| crystal | symmetry | system | functional | remark | result |
|---|---|---|---|---|---|
| (11-20)-oriented Al13Ga2La15Pb2O48 surface | R3 | - | DFT-r2SCAN | - | specific surface energy 1.41 J/m^2 |
| NaGdAg3Ir3(SO4)8 | C2 | (100) surface | DFT-r2SCAN | perhaps lowered by a distortion | specific surface energy 0.49 J/m^2 |
| CoRh2Ge | Fm-3m | - | DFT-r2SCAN | - | magnetic moment 0.73 Bohr magnetons per atom |
| TiMo3C4 | P-3m1 | (01-13) surface | DFT-r2SCAN | - | work function 4.14 eV |
| Al12C5S8 | I-4 | - | r2SCAN+rVV10 | - | magnetic moment 0.00 Bohr magnetons per atom |
| Co4TaHf2ScSb4 | P-42m | - | DFT-r2SCAN | - | ρ_calc 10.03 g/cm³; energy relative to competing phases 3 meV/atom; atomisation energy per atom 5.12 eV per atom |
| Ga2CaO4 | P2_1/m | - | DFT-r2SCAN | - | bulk modulus K 151 GPa |
| Mg2As2O7 | P2_1/c | - | derived from HSE06, and from the study of self-trapping (r2SCAN, with the carrier's self-interaction removed) | - | computed E_g − STH level depth 2.59 eV |
| WTa6N7 | P-6 | - | DFT-r2SCAN | - | ρ_calc 15.20 g/cm³; energy relative to competing phases 58 meV/atom; atomisation energy per atom 7.55 eV per atom; DOS at E_F 0.12 per eV per atom |
| KPb7Mo8O32 | P-4 | - | DFT-r2SCAN | - | bulk modulus K 63 GPa |
| K6Na3Al3Sb2As4 | Ibam | - | r2SCAN+rVV10 | - | ρ_calc 3.01 g/cm³; energy relative to competing phases 6 meV/atom; atomisation energy per atom 2.79 eV per atom |
| KAg2VS4 | I-42m | - | DFT-r2SCAN | - | magnetic moment 0.00 Bohr magnetons per atom |